DFT results

1. SiH4 on clean Mo(110), coverage 0.89 per nm², reacted: split into SiH (on Mo) and 3 × H (on Mo), 3 Si-H bonds opened: vdW-DF2 (remark: the same calculation in r2SCAN+rVV10 missed its lab check; other products may be lower) E_ads for reactive adsorption from the gas phase (negative if exothermic) -2.02 eV
2. BMe3 adsorbed on bare Si(100), with buckled dimers (p(2×2)), coverage 0.85 per nm², reacted: split into BC2H6 (on Si) and CH3 (on Si), 1 B-C bond opened: RPBE-D3//r2SCAN+rVV10 (remark: the same calculation in r2SCAN+rVV10 missed its lab check; other products may be lower) E_ads for reactive adsorption from the gas phase (negative if exothermic) -1.78 eV
3. H2O2 on clean Ir(111), coverage 0.98 per nm², reacted: split into OH2 (on Ir) and O (on Ir), 1 O-O and 1 O-H bonds opened and 1 O-H bond formed: RPBE (remark: the same calculation in r2SCAN+rVV10 missed its lab check; other products may be lower) E_ads for reactive adsorption from the gas phase (negative if exothermic) -2.54 eV
4. ClF3 adsorbed on bare TiN(100), coverage 0.86 per nm², reacted: split into Cl (on Ti) and 3 × F (on Ti), 3 Cl-F bonds opened: vdW-DF2 (remark: the same calculation in r2SCAN+rVV10 missed its lab check) E_ads for reactive adsorption from the gas phase (negative if exothermic) -13.91 eV
5. HCl adsorbed on bare β-Mo2N(001), coverage 0.69 per nm², reacted: split into Cl (on Mo) and H (on Mo), 1 Cl-H bond opened: rev-vdW-DF2 (remark: the same calculation in r2SCAN+rVV10 missed its lab check; the surface is metastable, as it has a lower form; other products may be lower) E_ads for reactive adsorption from the gas phase (negative if exothermic) -2.38 eV
6. SiCl4 on amorphous SiO2 with 4.1 Si-CH3 groups/nm², coverage 0.69 per nm², reacted: split into SiCl3 (on O) and Cl (on Si), 1 Si-Cl bond opened: rev-vdW-DF2//r2SCAN+rVV10 (remark: not checked against measurements; one small patch, and a learned potential made the glass; other products may be lower) E_ads for reactive adsorption from the gas phase (negative if exothermic) -1.51 eV
7. EtSH adsorbed on bare monoclinic HfO2(-111), coverage 0.76 per nm², reacted: split into C2H5S (on Hf) and H (on O), 1 S-H bond opened: RPBE-D3//r2SCAN+rVV10 (remark: not checked against measurements; other products may be lower) E_ads for reactive adsorption from the gas phase (negative if exothermic) -1.26 eV
8. HBr on hydroxylated β-Ga2O3(010) with 5.8 μ1-OH and 5.8 bridging OH per nm², coverage 0.73 per nm², reacted: split into Br (on Ga) and H (on O), 1 Br-H bond opened: ωB97M-V//r2SCAN+rVV10 (remark: not checked against measurements; other products may be lower) E_ads for reactive adsorption from the gas phase (negative if exothermic) -1.49 eV